Simulation summary

We ran ωB97M-V//PBE0-D3(BJ) on the gas-phase reaction SiH3(NEtMe) → SiH3(NHMe) + C2H4 (remark: not checked against measurements) and found that its single-step barrier height in enthalpy at 298 K is 286.8 kJ/mol, its Δ‡G (one step, 298 K, 1 bar) is 288 kJ/mol, its Δ‡G (one step, 500 K, 1 bar) is 289 kJ/mol and its Δ‡G (one step, 700 K, 1 bar) is 289 kJ/mol.
We ran ωB97M-V//ωB97X-D3(BJ) on NbF5 + SiCl3 → NbF4 + SiCl3F (abstraction, gas phase) (remark: this method missed its lab check on activation energies) and found that its enthalpy barrier at 298 K with respect to the free reactants on the doublet potential energy surface is 6.5 kJ/mol.
We ran ωB97M(2)//PBE0-D3(BJ) on the gas-phase reaction V(NHMe)4 → VH(NHMe)3 + HN=CH2 (remark: not checked against measurements; the saddle lies below the separated products) and found that its single-step barrier height in enthalpy at 298 K is 180.4 kJ/mol.
When the gas-phase reaction NbEt5 → NbHEt4 + C2H4 is calculated with PBE0-D3(BJ)//ωB97M-V (remark: not checked against measurements), the single-step barrier height in enthalpy at 298 K is 111.2 kJ/mol.
When the gas-phase reaction CH3C(CH2)OH → CH2CCH2 + H2O is calculated with ωB97M(2)//PBE0-D3(BJ) (remark: the same calculation in ωB97M-V missed its lab check on main-group barriers), the activation enthalpy of an individual reaction step at 298 K is 334.7 kJ/mol.
We ran r²SCAN-D4//ωB97X-D3(BJ) on the formation of CoO(CO)3 and N2 from Co(CO)3 and N2O by gas-phase O-atom transfer (remark: the same calculation in ωB97M-V missed its lab check on activation energies; a lower saddle may exist) and found that its enthalpy of activation at 298 K relative to the separated reactants on the quartet path is 143.6 kJ/mol.
We ran r²SCAN-D4//ωB97X-D3(BJ) on the gas-phase silylation TaCl5 + SiH2Cl2 → Ta(SiHCl2)Cl4 + HCl (remark: not checked against measurements) and found that its 298 K activation enthalpy for the singlet channel measured from the separated-reactant asymptote is 138.6 kJ/mol.
When the gas-phase reaction CoCp2 + Si(OH)4 → Co(OSi(OH)3)Cp + CpH (second reactant: a molecular model of a silanol, in a model with no Si-H; surface modeled: silica) is calculated with ωB97M-V//ωB97X-D3(BJ) (remark: not checked against measurements; part of the path wasn't followed, so the barrier may be higher), the enthalpy barrier at 298 K with respect to the free reactants on the doublet potential energy surface is 83.5 kJ/mol.
We ran PBE0-D3(BJ) on the gas-phase reaction Si2H6 + NH3 → SiH2(SiH3)(NH2) + H2 (remark: not checked against measurements; the barrier from the reactants' complex may be much higher) and found that its ΔH‡ (298 K), one step, relative to separated reactants is 145.7 kJ/mol and its Eyring activation entropy of one step at 298 K and 1 bar, with separated reactants as reference is -134 J/(mol K).
When the gas-phase reaction Ga(iPr)Cl2 → GaHCl2 + propene is calculated with ωB97M-V//PBE0-D3(BJ) (remark: this method missed its lab check), the single-step barrier height in enthalpy at 298 K is 194.9 kJ/mol, the Δ‡G (one step, 298 K, 1 bar) is 198 kJ/mol, the Δ‡G (one step, 500 K, 1 bar) is 200 kJ/mol and the Δ‡G (one step, 700 K, 1 bar) is 201 kJ/mol.
When the gas-phase reaction La(NEt2)3 + NH3 → La(NH2)(NEt2)2 + HNEt2 is calculated with ωB97M(2)//PBE0-D3(BJ) (remark: not checked against measurements; the saddle lies below the separated products; the reactants first form a complex; the barrier from the reactants' complex may be much higher), the ΔH‡ (298 K), one step, relative to separated reactants is -39.1 kJ/mol.
When the gas-phase reaction HfCl3(NHiPr) → HfHCl3 + HN=CMe2 is calculated with r²SCAN-D4//PBE0-D3(BJ) (remark: not checked against measurements; the saddle lies below the separated products), the single-step barrier height in enthalpy at 298 K is 147.8 kJ/mol.
When the gas-phase reaction Ti(N(CH3)2)4 + Si(NH2)4 → Ti(NHSi(NH2)3)(N(CH3)2)3 + HN(CH3)2 (second reactant: a molecular model of an amino group; surface modeled: silicon nitride) is calculated with ωB97M-V//ωB97X-D3(BJ) (remark: not checked against measurements; another of the model's groups binds in the highest saddle, which may lie too low), the 298 K activation enthalpy for the singlet channel measured from the separated-reactant asymptote is 32.4 kJ/mol.
When the gas-phase reaction BMe2(NiPr2) → BHMe2 + iPrN=CMe2 is calculated with r²SCAN-D4//PBE0-D3(BJ) (remark: not checked against measurements), the single-step barrier height in enthalpy at 298 K is 191.7 kJ/mol.
We ran r²SCAN-D4//ωB97X-D3(BJ) on ligand exchange between PtCl2(CO)2 and SiH3N(CH3)2 to give Pt(N(CH3)2)Cl(CO)2 and SiH3Cl in the gas phase (remark: not checked against measurements) and found that its 298 K activation enthalpy for the singlet channel measured from the separated-reactant asymptote is 44.0 kJ/mol.
When the gas-phase reaction Al(N(CH3)2)2I → AlH(N(CH3)2)I + CH3NCH2 is calculated with CCSD(T)//PBE0-D3(BJ) (remark: the same calculation in ωB97M-V missed its lab check on main-group barriers), the activation enthalpy of an individual reaction step at 298 K is 177.2 kJ/mol.